formula  space group  case  theory  remark  result  measured
Cu2VN2Br  P-6m2  -  DFT-LDA  -  formation energy per atom -0.27 eV atom⁻¹  -
rhombohedral CdSSeZn  R3m  -  DFT-LDA  -  compression modulus 69 GPa  -
CaMgCd2Cl8  P2/m  +2.25% shear strain between [010] and [100]  PBE+D3(BJ)  -  total energy per atom referenced to zero strain 0.659 meV atom⁻¹; τ 0.375 GPa  -
monoclinic AuITe  P2$_1$/c  -  optB88-vdW  -  CBM effective mass 0.80 mₑ  -
orthorhombic ordered Ga$_{0.5}$Al$_{0.5}$As  C222  +3% biaxial (010) strain at constant perpendicular cell length  DFT (PBE)  -  avg. NN distance r$_{NN}$ 2.536 Å; minimum distance from As to its nearest neighbors 2.532 Å; longest As–neighbour distance in the first coordination sphere 2.549 Å  -
WMo3S5Se3  Pm  +6.75% shear strain between [010] and [001]  PBE+D3(BJ)  -  avg. NN distance r$_{NN}$ 2.428 Å; minimum distance from Mo to its nearest neighbors 2.394 Å; longest Mo–neighbour distance in the first coordination sphere 2.529 Å  -
hexagonal InS$_2$Ta  P$\bar{6}$m2  +1.5% strain applied along the [1$\bar{1}$00] axis  r2SCAN+SOC  -  computed energy gap 0.00 eV  -
tetragonal Al$_3$CuNiRu  P4mm  -  PET-OMat-S (machine-learned potential)  -  elastic stiffness constant C$_{44}$ 100.1 GPa; Hill-averaged Poisson ratio 0.284; longitudinal wave velocity of the polycrystalline aggregate 6.255 km s⁻¹; isotropic aggregate V$_S$ 3.434 km s⁻¹; Θ$_D$ (elastic) 484.8 K  -
wurtzite gallium monoarsenide  P6$_3$mc  external pressure of 2 GPa  HSE06 hybrid DFT  -  computed smallest direct gap 1.545 eV  GaAs (F-43m) at ambient pressure: band gap = 1.4 eV (300 K)
orthorhombic ordered Sn$_{0.5}$Si$_{0.5}$O$_2$  Cmmm  +1.6% strain applied along the [100] axis  DFT (PBE)  -  orientationally averaged electronic relative permittivity ε$_r$,∞ 4.072  -
orthorhombic ordered TiSi$_{0.5}$Ge$_{0.5}$  Pmma  -  r2SCAN meta-GGA  -  longest Ge–neighbour distance in the first coordination sphere 2.602 Å  -
trigonal CoMnPt$_2$  P3m1  -  PET-OMat-S (machine-learned potential)  not the ground state  compression modulus 169 GPa  -
rhombohedral ordered Sn$_{0.2}$Si$_{0.8}$C  R3m  -  DFT (PBE)  -  computed smallest direct gap 2.637 eV  -
trigonal AlGaInP$_3$  P3m1  at the lattice parameters of InGaAlAs$_3$  HSE06 hybrid DFT  -  computed energy gap 1.47 eV  -
monoclinic In$_3$MnO$_8$Sr$_2$  P2$_1$  -  PBE+U  -  formation energy per atom -2.25 eV atom⁻¹  -
monoclinic AlB$_3$N$_3$P  Cm  uniaxial strain ∥ [001]: -1.5%, transverse dimensions constant  PET-OMat-S (machine-learned potential)  -  total energy per atom referenced to zero strain 9.299 meV atom⁻¹; uniaxial stress (tension positive) 1.681 GPa  -
Mn2Co4GeSb  R-3m  -1% biaxial strain in the (0001) plane  DFT-LDA  doubtful  average DOS within approximately ±0.2 eV of the Fermi level 0.744 states/eV per atom  -
hexagonal C$_2$SiTi  P6$_3$mc  external pressure of 8 GPa  CHGNet 0.3.0 (machine-learned potential)  -  lowest zone-centre optic mode frequency (negative when imaginary) 15.31 cm^-1  -
tetragonal Au$_2$LaMn  P4/mmm  -  DFT-LDA  -  magnetic moment 1.02 Bohr magnetons per atom  -
graphite (C)  P63/mmc  +2.25% shear strain between [1-100] and [11-20]  r2SCAN+rVV10  -  lowest zone-centre optic mode frequency (negative when imaginary) 43.85 cm^-1  -
CuAu-ordered InGaSb2  P-4m2  -  DFT (PBE)  doubtful  elastic stiffness constant C$_{44}$ 28.79 GPa; Hill-averaged Poisson ratio 0.274; empirically predicted hardness H$_V$ 3.238 GPa; longitudinal wave velocity of the polycrystalline aggregate 3.586 km s⁻¹; isotropic aggregate V$_S$ 2.002 km s⁻¹; Θ$_D$ (elastic) 206.4 K  -
BaCaF2I2  R3m  -  DFT (PBEsol)  -  formation energy per atom -2.81 eV atom⁻¹  -
ScBi2AlO6  R3  -  BLYP  doubtful  harmonic average of the effective mass of holes over crystal directions 1.937 mₑ  -
trigonal As$_2$Ga$_3$Sb  P3m1  -  PET-OMAD-S (machine-learned potential)  -  V/N 24.6 Å³/atom  -